DFT results

According to GGA-PBE, Mg3ZnO4 (R-3m) has a transverse speed of sound in a polycrystal of 4.699 km/s and an elastic Debye temperature of 727.0 K. According to GGA-PBE, Zn2NaKF6 (Fm-3m, No. 225) has a volume of 13.7 Å³/atom.